With r2SCAN+U, we obtain for monoclinic copper chromium oxide (CuCr2O7) (C2/c, #15) a mass per unit volume of 3.03 g/cm3 and an energy relative to the most stable decomposition products of 10 meV/atom.
Calculations on hexagonal barium rhodium boride (BaRh3B2) (P6/mmm, #191) with DFT (r2SCAN) yield a mass per unit volume of 9.19 g/cm3, an energy relative to the most stable decomposition products of 20 meV/atom, a cohesive energy of 5.61 eV/atom and a D(EF) of 0.29 per eV per atom.